## CdHgSeS (space group Cc)
WC results
remark: doubtful: it includes the strain energy of another functional's geometry
energy of mixing from CdHgSe2 and CdHgS2 in the I-42d structure: 2.605 meV/atom